Computed values

cassiterite (SnO$_{2}$), magnesium substitutional on tin, charge +1, spin 3/2, about Cs symmetry, nucleus: Sn with 6 O at 2.00 to 2.18 Å, 2.18 Å from the atom with the most spin, mean of 2 alike by PBEsol on HSE06 geometries (remark: a lower, rearranged state exists; the ground state is unsure; not a gapped ground state in this method; the isotropic part lacks core polarization) → isotropic ¹¹⁹Sn hyperfine coupling a 68.1 MHz, axial ¹¹⁹Sn hyperfine coupling b (A∥ = a + 2b) 1.57 MHz